First-principles data

We ran r2SCAN ΔSCF on Mg on Al's site in α-Al2O3 in R-3c (charge -1, atom: Al with 6 O at 1.89 to 1.93 Å, 2.7 Å from the defect) (remark: such values missed their lab check, which had only other elements) and found that its EB(Al 2p) − EB(Al 2p, perfect crystal) is -0.57 eV, its initial-state Al 2p binding-energy shift with respect to the pristine crystal is -0.57 eV and its final-state relaxation contribution to the Al 2p BE shift from the perfect-lattice value is 0.00 eV. We ran HSE06 ΔSCF on r2SCAN geometries on a carbon–aluminum defect pair (C_Si–Al_Si) in diamond cubic Si in Fd-3m, No. 227 (charge -1, atom: Al with 1 C at 2.09 Å and 3 Si at 2.47 Å, part of the defect) (remark: such values missed their lab check, which had only other elements; one k-point can split like atoms by about 0.3 eV) and found that its Al 2p core-level shift with respect to Al_Si in the -1 charge state is 0.73 eV. We ran r2SCAN ΔSCF on O on N's site next to a vacancy of N in wurtzite AlN in P63mc (charge 0, atom: Al with 2 N at 1.92 to 1.93 Å and 1 O at 2.10 Å, 1.8 Å from the defect) (remark: such values missed their lab check, which had only other elements) and found that its EB(Al 2p) − EB(Al 2p, perfect crystal) is -0.29 eV, its initial-state Al 2p binding-energy shift with respect to the pristine crystal is 0.29 eV and its final-state relaxation contribution to the Al 2p BE shift from the perfect-lattice value is -0.58 eV. We ran r2SCAN ΔSCF on an Al atom (bonded to 1 O at 1.88 Å, 1 N at 2.00 Å and 3 Ti at 2.81 to 2.98 Å; bonded to the added N; in the electrode's outer plane) at interstitial N (0.4 Å outside the electrode's outer plane) in a stack of monoclinic HfO2(001) slab confined between the (001) faces of two Ti3AlC electrodes (remark: atoms' shifts narrowly missed their lab check; one small model of the interface; the stack's own moments are left out; the frozen core made Al's shifts 12% off in test molecules) and found that its shift in the aluminum 2p binding energy from its average in the interior of the electrode in the structure without the defect is 1.26 eV. When an Al atom (bonded to 5 O at 1.80 to 2.06 Å and 1 N at 1.99 Å; 2.1 Å into the amorphous Al2O3 from the electrode's outer plane) in a stack of amorphous Al2O3 between TaN(001) electrodes with 4.8 more O per nm² is calculated with r2SCAN ΔSCF (remark: atoms' shifts narrowly missed their lab check; one small model of the interface; the stack has a lower, rebuilt form; the shift's zero is unsure by a few tenths of an eV; the frozen core made Al's shifts 12% off in test molecules), the Al 2p BE shift (reference: mean peak position in amorphous Al2O3, 3–5.5 Å from the metal) is -0.35 eV. When Al on Zr's site next to Al on Zr's site in HfZrO4 in Pc (polar orthorhombic phase, Hf and Zr in alternate (001) planes, charge -2, atom: Al with 6 O at 1.90 to 2.15 Å, part of the defect) is calculated with r2SCAN ΔSCF (remark: such values missed their lab check, which had only other elements), the Al 2p core-level shift with respect to Al_Hf in the -1 charge state is -0.22 eV, the initial-state Al 2p binding-energy shift with respect to the Al_Hf defect with charge -1 is -0.25 eV and the core-hole screening contribution to the Al 2p binding-energy shift with respect to substitutional Al_Hf with charge -1 is 0.03 eV. When an Al atom (bonded to 4 N at 1.89 to 1.91 Å; 3.4 Å from the defect's centre; 4.2 Å into the Al0.25Ga0.75N from the interface at the Ga face (0001) of GaN) at interstitial H (charge +1; 5.4 Å into the Al0.25Ga0.75N from the interface at the Ga face (0001) of GaN) in a stack of coherently strained Al0.25Ga0.75N on GaN(0001) is calculated with HSE06 ΔSCF (remark: atoms' shifts narrowly missed their lab check; one small model of the interface; the alloy is an ordered stand-in; the frozen core made Al's shifts 12% off in test molecules), the Al 2p binding energy shift referenced to the average in the interior of defect-free Al0.25Ga0.75N is 0.41 eV. We ran PBEsol ΔSCF on HSE06 geometries on an Al atom (bonded to 4 O at 1.74 to 1.82 Å; 2.5 Å from the defect's centre; 0.1 Å into the amorphous Al2O3 from the interface) at interstitial H (charge +1; 1.9 Å into the amorphous SiO2 from the interface) in a stack of amorphous Al2O3 on amorphous SiO2 (remark: atoms' shifts narrowly missed their lab check; one small model of the interface; the frozen core made Al's shifts 12% off in test molecules) and found that its Al 2p core-level shift relative to the same atom in the defect-free structure is 1.45 eV, its Al 2p chemical shift due to initial-state effects, relative to the same atom in the defect-free system is 1.45 eV and its core-hole screening contribution to the Al 2p shift with respect to the same atom in the absence of the defect is 0.00 eV.